{"formula": "the gas-phase reaction Cr(PF3)3 → Cr(PF3)2 + PF3", "xc": "PBE0-D3(BJ)", "remark": "a ground state's spin is unsure", "Cr-P bond length to the leaving ligand in the reactant [angstrom]": 2.303, "sum of Wiberg-Mayer bond orders to the leaving ligand": 0.64, "reciprocal of the compliance constant of the bond that breaks [N/m]": 121, "QTAIM charge of the leaving ligand in the reactant [e]": -0.19, "electronic dissociation energy to unrelaxed fragments [kJ/mol]": 125}
{"formula": "3C-SiC", "sg": "F-43m, No. 216", "case": "carbon divacancy (V_C–V_C), 3C polytype, charge +1, spin 1/2, about Cs symmetry, nucleus: Si with 4 C at 1.88 to 1.92 Å, 3.1 Å from the atom with the most spin, mean of 2 alike", "xc": "HSE06 hybrid DFT", "remark": "the isotropic part lacks core polarization", "isotropic hyperfine constant a(²⁹Si) [MHz]": -8.43, "anisotropic ²⁹Si hyperfine constant b (A∥ = a + 2b) [MHz]": -0.90}
{"formula": "self-trapped holes (a peroxide at charge +2) in amorphous In-Ga oxide (In:Ga = 1:1)", "case": "on atoms within a few Å of an O site at the top of the valence band, originally bonded to In at 2.04 Å, In at 2.10 Å, In at 2.11 Å", "xc": "HISS", "remark": "a learned potential made the glass; not checked against measurements, and a related check on crystals missed; a single hole may be bound too weakly; one site in one model", "correlation energy U [eV]": -0.02}
{"formula": "NH3 adsorbed on Mo(110) with a precoverage of 1.7 C6H6 nm⁻²", "case": "1.75 nm² cell", "xc": "optB88-vdW//rev-vdW-DF2", "remark": "the same calculation in rev-vdW-DF2 missed its lab check on clean surfaces", "chemisorption or physisorption energy (negative if bound) [eV]": -0.86}
{"formula": "gaseous tetrakis(dimethylamido)hafnium (Hf(NMe2)4)", "case": "Hf atom (bonded to 4 N), isolated molecule", "xc": "r2SCAN ΔSCF on r2SCAN+rVV10 geometries", "remark": "its lab check passed, but lacked some of these elements; its calibration, in a metal, may not carry over; less sure for a transition metal in a compound", "Hf 4f7/2 BE (vs. E_vac, one-point calibration to experiment) [eV]": 20.19}
{"formula": "a-SiO2 (1 OH per 6 Si, Si36O75H6 supercell)", "case": "reaction Si-OH + NH3 → Si-NH2 + H2O of one molecule with one Si-OH bond, at one 1.61 Å bond picked as typical, with the attacked Si bonded to 4 O, and the leaving O to 1 H and 1 Si at an angle of 123° to the bond, with the molecule beside it, before it reacts", "xc": "r2SCAN+rVV10", "remark": "the glass is a bond-switching model", "Si–O distance (attacked atom to leaving atom) [angstrom]": 1.61, "distance of the molecule's nitrogen atom from the attacked silicon atom [angstrom]": 4.95, "separation between the incoming molecule's N and the transferred H [angstrom]": 1.02, "leaving O–transferred H separation [angstrom]": 3.35}
{"formula": "amorphous Al2O3 film on amorphous SiO2", "case": "O atom (bonded to 1 Si at 1.61 Å and 1 Al at 1.72 Å with an angle of 122°; 4.0 Å from the defect's centre; 0.8 Å into the amorphous SiO2 from the interface) at interstitial H (charge -1; 0.3 Å into the amorphous SiO2 from the interface) in a stack", "xc": "r2SCAN ΔSCF on HSE06 geometries", "remark": "atoms' shifts narrowly missed their lab check; one small model of the interface; includes a wider rearrangement of the stack; atoms move off their sites; not converged with the cell's size", "EB(O 1s, with defect) − EB(O 1s, same atom without defect) [eV]": -1.34}
{"formula": "(3 3 10)[1-10] symmetrical tilt grain boundary in C11b MoSi2", "xc": "r2SCAN meta-GGA", "remark": "not checked against measurements", "reversible work of separation into plain, relaxed crystal faces [J/m^2]": 3.32, "Griffith work of fracture of the perfect crystal on the boundary planes [J/m^2]": 5.48}
{"formula": "ZnSe", "sg": "F-43m, No. 216", "case": "F solute atom at an Se lattice site, coherent TB on (111),, a rotation twin, charge +1", "xc": "r2SCAN meta-GGA", "remark": "not checked against measurements", "dopant segregation energy at the site closest to the fault plane, taken from the side of the polar fault with the lower dopant energy, negative values meaning segregation is favored [eV]": -0.020}
{"formula": "reaction of adsorbed cyclo[CCCH2CH2CHCHCH2CH] with adsorbed O to adsorbed cyclo[CCCH2CH2CCHCH2CH] and OH on Ru(0001)", "xc": "r2SCAN+rVV10//rev-vdW-DF2", "remark": "the same calculation in rev-vdW-DF2 missed its lab check", "activation barrier with respect to the separately adsorbed reactants [eV]": 1.54}
{"formula": "CoSi2", "sg": "Fm-3m, No. 225", "case": "Cu diffusion via vacancies, on Co's site, paired with a vacancy of Co, rich limits set by the pure elements or spontaneous vacancies, ignoring other compounds", "xc": "r2SCAN meta-GGA", "remark": "this method missed its lab check; an upper bound; diffusion in real samples may be far faster", "activation energy for diffusion including vacancy formation in the cobalt-rich limit [eV]": 4.79, "activation energy for diffusion including vacancy formation in the silicon-rich limit [eV]": 3.56}
{"formula": "one H atom captured in an O vacancy in a-InGaZnO_x (In:Ga:Zn = 1:4:1)", "case": "charge 0, with H bonded to Ga at 1.57 Å, and 2.48 Å from the nearest O", "xc": "r2SCAN meta-GGA", "remark": "a learned potential made the glass", "net charge on H by Bader partitioning [e]": -0.41}
{"formula": "amorphous Al2O3 with 7.2×10¹⁴ OH/cm²", "case": "reaction O-H* + Ru(EtCp)2 → O-Ru(EtCp)* + EtCpH (Ru(EtCp)2 = bis(ethylcyclopentadienyl)ruthenium) at a full inhibitor layer of (dimethylamino)trimethylsilane (bound by SiMe3(NMe2) + H* → SiC3H9* + C2H7N; 2.7 per nm²), less one molecule per cell,, 1.11 nm² cell", "xc": "optB88-vdW//r2SCAN+rVV10", "remark": "not checked against measurements; an unconfirmed saddle; one patch of a glass that a learned potential made; the slab has a lower form", "ΔETS (vs. separated reactants) [eV]": 1.54, "activation energy Ea referenced to the adsorbed state [eV]": 2.76, "ΔETS = ETS(with inhibitor) − ETS(without inhibitor), best site on each surface [eV]": 1.01}
{"formula": "amorphous In-Ga-Zn oxide (In:Ga:Zn = 1:3:2)", "case": "Ga atom (bonded to 5 O; 3.92 Å from the defect) at an O vacancy holding two H (charge 0; as two H on metals; the missing O was bonded to 2 Ga and 1 Zn; nearest metals Ga at 1.9 Å, Ga at 2.0 Å, Zn at 2.2 Å, Ga at 3.1 Å and Ga at 3.2 Å)", "xc": "r2SCAN meta-GGA", "remark": "not checked against measurements; a learned potential made the glass; with the core hole its sign may differ", "initial-state chemical shift of the Ga 1s binding energy from its mean in the defect-free film [eV]": -0.31, "Ga 1s binding energy shift in the initial-state approximation, relative to the same atom without the defect [eV]": -0.12}
{"formula": "a shorted capacitor of wurtzite Al0.67Sc0.33N (0001) between Al(001) electrodes", "case": "8 cation planes thick, ordered alloy with zigzag chains of the rarer cation, fcc Al strained to fit the film, abrupt single-domain model", "xc": "TASK on r2SCAN+rVV10 geometries", "remark": "the same calculation in HSE06 missed its lab check; an electrode reconstructed", "electron barrier Φe at the interface with negative bound polarization charge [eV]": 0.81, "Φn (P pointing toward the interface) [eV]": 1.61, "depth of the valence-band maximum below the electrode Fermi level (P away from the interface) [eV]": 3.20, "hole SBH at the interface on the head side of the polarization vector [eV]": 2.40}
{"formula": "initially bare GaN(10-10), after adsorbing 2.0 F per nm²", "case": "0.99 nm² cell", "xc": "r2SCAN+rVV10", "initial mean Bader charge of surface Ga later bonded to 1 added F [e]": 1.55, "final-state mean Bader charge of surface gallium bonded to 1 added F [e]": 1.82, "⟨d(Ga–N)⟩ of the intact back bonds before modification for surface Ga bonded to 1 of the added F atoms [angstrom]": 1.867, "mean interatomic distance along intact Ga–N back bonds in the modified surface, for surface Ga binding 1 added F [angstrom]": 1.934}
{"formula": "Ni substituting for Al at the Σ3 (111)[1-10] symmetric tilt grain boundary in CsCl-type NiAl", "case": "1.76 solute atoms per nm²", "xc": "PBEsol + Landauer transport", "remark": "the same calculation in r2SCAN missed its lab check on pure metals' clean boundaries; may not be converged", "excess specific resistance relative to the clean boundary [fΩ m²]": 0.228, "area-specific resistance [fΩ m²]": 0.907, "average electron reflection coefficient [%]": 49.5, "Landauer conductance divided by cross-sectional area [×10¹⁵ S/m²]": 0.5461}
{"formula": "As DB (neighbors: 2 Ga, 1 Al) near the Al2O3/GaAs(001) interface (As-terminated GaAs)", "case": "1.0 Å into the GaAs from interface 2, the lower As-terminated (001) face of GaAs against Al2O3, total charge +1, reaction: among the atoms of As-H + H in a bond of the channel, a step that breaks As-Al and As-H and forms As-H and Ga-As", "xc": "HISS", "remark": "one path at one site in one model; not checked against measurements", "energy difference between final and initial states, E_f − Ei [eV]": -1.06}
{"formula": "interstitial H in amorphous InGaZnO4 of low density (5.53 g/cm³)", "case": "168-atom sample no. 5", "xc": "HSE06 (relaxed in HSE06) + transition-state theory with r2SCAN prefactors", "remark": "a learned potential made the glass; the activation energy is too high, to judge by measurements", "log D (base 10, D in cm²/s) at 100 °C with EF pinned at the CBM and trapping in the -1 charge state": -21.5, "log D (base 10, D in cm²/s) at 200 °C with EF pinned at the CBM and trapping in the -1 charge state": -17.3, "log D (base 10, D in cm²/s) at 300 °C with EF pinned at the CBM and trapping in the -1 charge state": -14.6, "log D (base 10, D in cm²/s) at 400 °C with EF pinned at the CBM and trapping in the -1 charge state": -12.7}
{"formula": "gas-phase dissociative electron attachment e⁻ + HfMeCl3 → HfMeCl2 + Cl⁻", "xc": "B2GP-PLYP-D3(BJ)//ωB97X-D3(BJ)", "remark": "not checked against measurements", "thermochemical threshold at 0 K [eV]": 1.95}
{"formula": "graphite(0001)", "case": "one impact of a neutral 30 eV Ar atom, incident along the normal, on a line that passes 0.08 Å from C at the top and 1.36 Å from C at the top, slab at 0 K, depths below the host's highest atom, negative above it", "xc": "r2SCAN molecular dynamics", "remark": "one trajectory, not a mean", "projectile depth d(t = 69 fs) [angstrom]": -0.94, "projectile depth d(t = 82.2 fs) [angstrom]": -1.61, "projectile depth d(t = 93.3 fs) [angstrom]": -2.26}
{"formula": "gaseous CH2=CMeCOOMe", "case": "name: methyl methacrylate", "xc": "r2SCAN-D4//ωB97X-D3(BJ)", "remark": "this method's mean absolute error is over its lab check's limit", "vertical ionization potential [eV]": 9.56}
{"formula": "InP", "case": "substitutional Ga on the In site, neutral", "xc": "PBEsol (partly with r2SCAN force constants) + T-matrix and Boltzmann transport", "remark": "the same calculation in r2SCAN missed its lab check", "lattice thermal conductivity at 300 K for a defect concentration of 1 × 10¹⁷ cm⁻³ [W/(m·K)]": 51.1, "lattice thermal conductivity (LTC) with 1 × 10^18 defects/cm^3 at T = 300 K [W/(m·K)]": 50.7, "phonon thermal conductivity at 300 K and a defect density of 1 × 10¹⁹ cm⁻³ [W/(m·K)]": 47.4, "lattice thermal conductivity at 300 K for a defect concentration of 1 × 10²⁰ cm⁻³ [W/(m·K)]": 32.7, "kL (300 K, defect conc. 1e21 cm⁻³) [W/(m·K)]": 15.4}
{"formula": "exposed (100) plane of delta-phase ZnCl2", "case": "reaction Zn(C2H5)* + Cl* + C2H6(g) → Zn(C2H5)2* + HCl(g) at a top Zn atom (originally bonded to 4 Cl), 1.82 nm² cell", "xc": "r2SCAN+rVV10", "remark": "not checked against measurements; a state may be metastable", "reaction energy ΔE for taking up the ligand [eV]": 2.22}
{"formula": "a-SiCN:H (21 at.% H, Si46N32C26H28)", "case": "reaction Si-C + H2O → Si-OH + H-C of one molecule with one Si-C bond, at one 2.08 Å bond picked as typical, with the attacked Si bonded to 1 H, 1 N and 2 C, and the leaving C to 1 H and 3 Si at angles of 93°, 120° and 138° to the bond", "xc": "transition-state theory on r2SCAN+rVV10", "remark": "not checked against measurements; the glass is a bond-switching model; no tunnelling or back reaction", "log10 of the attempt frequency in s⁻¹ at 25 °C, including the zero-point energy factor": 13.4, "log10 of the attempt frequency in s⁻¹ at 400 °C, including the zero-point energy factor": 13.1, "log10 of the attempt frequency in s⁻¹ at 900 °C, including the zero-point energy factor": 13.0}
{"formula": "the gas-phase dissociation Ru(Me-amd)(CO)⁺ → Ru(Me-amd) + CO⁺", "case": "Me-amd: N,N'-dimethylacetamidinato", "xc": "ωB97M-V//ωB97X-D3(BJ)", "remark": "not checked against measurements; a ground state's spin is unsure", "energy of dissociation at 0 K [eV]": 10.11}
{"formula": "β-Si3N4(0001) with surface densities of 6.0 nm⁻² for NH2 and 6.0 nm⁻² for NH", "case": "band of the bend of NH bonded to two Si (one mode per cell) at the reacting site before the step N-MoF5* + N2H4 → N-MoF4(NHNH2)* + HF (earlier: MoF6 binds at N-H and loses F as HF; one surface proton had also moved), 1.5 nm² cell", "xc": "rev-vdW-DF2", "remark": "such values missed their lab check in r2SCAN+rVV10", "ω_harm [1/cm]": 1201}
{"formula": "TS for gas-phase activation of H2O by Ru(CO)3 via oxidative addition to form RuH(OH)(CO)3", "case": "singlet path", "xc": "ωB97X-D3(BJ)", "imaginary-mode wavenumber (magnitude) [1/cm]": 1274, "net charge of the first reactant fragment from Hirshfeld population analysis [e]": 0.15}
{"formula": "gas-phase dissociative electron attachment e⁻ + InMe3(NMe3) → InMe3⁻ + NMe3", "xc": "ωB97M-V//ωB97X-D3(BJ)", "remark": "not checked against measurements", "thermochemical threshold at 0 K [eV]": 0.63}
{"formula": "charge-compensated Ba-doped tetragonal HfO2 (P42/nmc) with Ba on 3.12% of cation sites and vacancies on 1.56% of O sites", "case": "clamped to the polar phase's (111) plane at -1% biaxial strain, in its own lowest orientation, one quasi-random Hf31BaO63 cell", "xc": "HSE06 on r2SCAN+rVV10 geometries", "remark": "not checked against measurements; the tetragonal cell is distorted, and is tetragonal only on average", "offset of the highest occupied level from that of the polar Pca2_1 film, aligned at the anions [eV]": -0.05, "anion-aligned conduction band edge, with the polar Pca21 film's conduction band edge as zero [eV]": 0.40}
{"formula": "splitting of a free AsOCl molecule into neutral AsO and Cl fragments", "xc": "ωB97M-V//ωB97X-D3(BJ)", "remark": "not checked against measurements", "bond dissociation energy at 0 K [eV]": 3.44}
{"formula": "baddeleyite-type HfO2", "case": "substitutional N on the O site, charge 0, spin 1/2, on the O site with 3 Hf at a mean 2.08 Å, about C1 symmetry, nucleus: Hf with 6 O at 2.03 to 2.25 Å and 1 N at 2.18 Å, 2.18 Å from the atom with the most spin", "xc": "HSE06 hybrid DFT", "remark": "this charge is never the stable one; the isotropic part lacks core polarization", "hafnium-177 hyperfine interaction tensor eigenvalue closest to zero [MHz]": -17.7, "intermediate-magnitude principal value of the ¹⁷⁷Hf hyperfine tensor [MHz]": -18.3, "principal component of A(¹⁷⁷Hf) with the largest absolute value [MHz]": -20.0}